Crystal	Symmetry	Case	Method	Remark	Result
tetragonal Bi2 O1 S2	P4/nmm, tetragonal	-	PBEsol, with HSE06's band energies	-	acoustic phonon contribution to electron resistivity (to the nearest 5%) 5 %; momentum relaxation time τ<sub>m</sub> of electrons 23 fs; best-axis electron mobility from a full-matrix-element calculation 360 cm²/(V s); abs(S) at n<sub>e</sub> = 10¹⁸ cm⁻³ (same model) 430 μV K⁻¹; m*<sub>DOS</sub> (electrons, HSE06 bands) 1.10 m0; electron mobility perpendicular to the c axis 360 cm²/(V s)
Fe5Co6Si	Immm	-	r²SCAN	-	maximum on-site magnetic moment 3.14 μB; μ<sub>0M</sub> 2.18 T; magnitude of the spin polarization at the Fermi level 5 %; energy gain of the FM state over the most stable alternative spin configuration 157 meV per magnetic atom
tetragonal Mg30 Ni1 O32 Zn1	P4/mmm, tetragonal	temperature: 300, mass of: Zn, mass: 118.7	Boltzmann equation in r2SCAN+U, with Zn's mass set to 118.7	without scattering by spins	κ<sub>l</sub>,avg (300 K, BTE, r2SCAN+U, mass of one element modified) 26.09 W m-1 K-1; largest principal value of the r2SCAN+U BTE lattice thermal conductivity tensor at room temperature after mass substitution on one element 26.14 W m-1 K-1; minimum over directions of the lattice thermal conductivity κ<sub>l</sub> at room temperature from r2SCAN+U Boltzmann transport with mass substitution on one element 25.99 W m-1 K-1; lattice thermal conductivity anisotropy ratio κ<sub>max</sub>/κ<sub>min</sub> at room temperature (BTE, r2SCAN+U, one element's mass changed) 1.01; directionally averaged lattice thermal conductivity of the isotopically pure crystal at room temperature from the Boltzmann transport equation using r²SCAN+U, with an altered atomic mass for one element 27.44 W m-1 K-1; r²SCAN+U phonon BTE thermal conductivity in the a direction at room temperature with a modified mass for one atomic species 26.14 W m-1 K-1
orthorhombic Ge1 Si1 Tb2	Amm2, orthorhombic	-	r²SCAN	-	width of the spectral range with hyperbolic behavior 0.47 eV; CIELAB chroma C*<sub>ab</sub> 4; CIE 1976 lightness (L*) 71; colour coordinate a* 2; CIELAB yellow-blue coordinate b* -3; minimum plasma energy over polarizations 1.96 eV
hexagonal As1 B1 Ba3 O3	P6<sub>3</sub>/mmc, hexagonal	-	perturbation theory (r2SCAN)	-	electronic dielectric constant supplied to AMSET 4.8
monoclinic Na1 O3 Rb1 Ti1	C2/c, monoclinic	-	HSE	-	static relative permittivity 10.1
L12 AgAu<sub>3</sub>	Pm-3m, cubic	-	r2SCAN+rVV10, from the Fermi surface	-	⟨ħω_p⟩ 8.48 eV
cubic Al1 N4 Ti3	Pm-3m, cubic	-	linear response in r2SCAN	-	dimensionless e-ph coupling constant 0.73
TaZn2Al	P4/mmm	(001) surface	r²SCAN	-	surface energy per unit area 2.05 J m-2
La3Ga5O12	Ia-3d	-	r2SCANh	-	static relative permittivity 13.1
C14 Laves phase Na2Ba	P63/mmc	-	r²SCAN	-	magnetic moment 0.00 Bohr magnetons per atom
Cu3ZnV4O14	P1	-	Boltzmann equation in the hybrid HSE06	-	relative weight of the Wigner coherence term in κ<sub>lat</sub> at room temperature (BTE with the HSE06 hybrid functional) 33.29 %; average phonon linewidth-to-frequency ratio at room temperature from the Boltzmann transport equation with HSE06 3.97 %